First-principles data

1. tantalum mononitride (TaN) [I4$_1$md, tetragonal], ε$_{biax}$ = +0.8% in the (001) plane: PBEsol on HSE06 bands with spin–orbit coupling direction-averaged μ$_e$ at 300 K 505.0 cm²/Vs, mean μ$_e$ in the strained plane at 300 K 506.8 cm²/Vs, mobility of electrons along the normal to the strained plane at T = 300 K 501.4 cm²/Vs, directionally averaged hole mobility at 300 K 4263 cm²/Vs, mean μ$_p$ within the strained plane at T = 300 K 5164 cm²/Vs, μ$_p$ normal to the strained plane at 300 K 2462 cm²/Vs
2. Pt$_3$AuInSn [P3m1, trigonal]: WC D(E) averaged from about 0.2 eV below to about 0.2 eV above E$_F$ 0.416 states/eV per atom